First-principles data

Ba4SeS3 (Cmmm), K on Ba's site, site 4g at 0.24 0 0; r²SCAN+rVV10 with HSE06 band edges (remark: further charges may be stable); transition level above valence band (0/-1) 0.55 eV; transition level below conduction band (0/-1) 2.44 eV
ZnO (F-43m), Zn vacancy, in the growth that favours it most; r²SCAN with HSE06 band edges; formation energy with Fermi level in mid gap 4.14 eV
anti-Ruddlesden-Popper Ca4Sb2O (I4/mmm), O vacancy; DFT-HSE06 (remark: further charges may be stable); transition level above valence band (+1/0) 1.02 eV; transition level below conduction band (+1/0) 0.52 eV
cubic yttrium oxide (Ia-3), silicon-aluminum pair (Si_Y–Al_Y); DFT-HSE06 (remark: the host may rearrange around Al_Y–Si_Y(+3); shallow levels aren't counted); highest stable charge 3 e
tetragonal rutile tin dioxide, aluminum-aluminum pair (Al_Sn–Al_Sn); DFT-r2SCAN; binding energy (positive if they attract) (Al_Sn(0) + Al_Sn(0) → Al_Sn–Al_Sn(0)) -0.08 eV; binding energy (positive if they attract) (Al_Sn(-1) + Al_Sn(0) → Al_Sn–Al_Sn(-1)) 0.10 eV; binding energy (positive if they attract) (Al_Sn(-1) + Al_Sn(-1) → Al_Sn–Al_Sn(-2)) -0.45 eV
CdGa4As4Se (01-120) surface (R3m), CdGa4As4Se termination above CdGa4As4Se, from the bulk band edges; DFT-r2SCAN; electron affinity 4.5 eV
ScWN3 (R3c), tungsten vacancy, in equilibrium with the competing phases the host would decompose into; r²SCAN with HSE06 band edges (remark: further charges may be stable); formation energy with Fermi level in mid gap 3.11 eV
calcium pyrovanadate (C2/m), lanthanum substitutional on calcium; DFT-HSE06 (remark: further charges may be stable); transition level above valence band (+1/0) 3.70 eV; transition level below conduction band (+1/0) 1.08 eV
Ba2Mg0.25Zn0.75TeO6 (Fm-3m), random substitutional alloy; DFT-r2SCAN; energy of formation -2.3 eV/atom
MgTe0.375Se0.625 (P63mc), random alloy; r²SCAN+rVV10; volume 29 Å³/atom
MgS (F-43m), Li on Mg's site; r²SCAN with HSE06 band edges; unpaired electrons (charge +1) 0.00; unpaired electrons (charge 0) 1; unpaired electrons (charge -1) 0.00
pyrite-type ruthenium disulfide, fluorine substitutional on sulfur; DD-RSH-CAM; transition level above valence band (+1/0) 0.96 eV; transition level below conduction band (+1/0) 0.69 eV
CoNb4S8 (P63/mmc), (10-10) surface, ending in 2 Nb over 4 S; DFT-r2SCAN; moment within spheres of topmost atoms (Co) 1.93 μB
yttrium scandate (Ibca), zirconium substitutional on scandium, 8c position, (x, y, z) = (0.46, 0, 0.25); DD-RSH-CAM; zero phonon line (hole capture at charge 0) 5.93 eV; relaxation energy (hole capture at charge 0) 1.49 eV; mean phonon energy (hole capture at charge 0) 57 meV; lower bound on the Huang Rhys factor (hole capture at charge 0) 26.1; classical barrier to nonradiative capture (hole capture at charge 0) 3.31 eV; emission peak if radiative (hole capture at charge 0) 4.44 eV
Y4Zr3O12 (P-1), nitrogen substitutional on oxygen, Wyckoff 2i, at 0.17 0.43 0.57 in direct coordinates; r²SCAN with HSE06 band edges; emission width at 300 K (electron capture at charge 0) 0.71 eV
cinnabar-type mercury selenide (10-12) surface (P3_221), Se termination above Hg, from the bulk band edges; r²SCAN+rVV10; electron affinity 4.7 eV
K3Au3Sb2 (R-3m), gold vacancy; DFT-HSE06 (remark: further charges may be stable); transition level above valence band (+1/-1) 0.73 eV; transition level below conduction band (+1/-1) 0.66 eV
BaZn2(AsO4)2 (P2_1/c), oxygen vacancy, Wyckoff 4e, fractional coordinates (0.44, 0.64, 0.62), defect formation energy minimized over allowed chemical potentials; r²SCAN with HSE06 band edges (remark: further charges may be stable); formation energy with Fermi level in mid gap 1.08 eV
SrCa(O2)2 (C2), (10-1) surface, ending in 2 O over SrCa; DFT-r2SCAN; filled surface states above valence top 0.10 eV; tensile surface stress averaged over directions 1.4 N/m
calcium hexafluoroplumbate (Fm-3m), lithium substitutional on calcium; r²SCAN with HSE06 band edges (remark: further charges may be stable); emission width at 300 K (electron capture at charge 0) 0.82 eV
Rb2In3 (I4/mmm), (110) surface, ending in In over RbIn, from the bulk band edges; DFT-HSE06; ionization energy 3.3 eV
ordered SnTe0.2Se0.8 (100) surface (I4), a half layer of SnTe termination above SnSe, from the bulk band edges; DFT-HSE06; electron affinity 3.8 eV
η-carbide Mo4Co2C (100) surface, 2 Co termination above Mo; DFT-r2SCAN; work function 4.5 eV
SrLaAgTe3 (001) surface (Cmcm), a half layer of SrAgTe termination above Te; r²SCAN+rVV10; surface energy 0.6 J/m2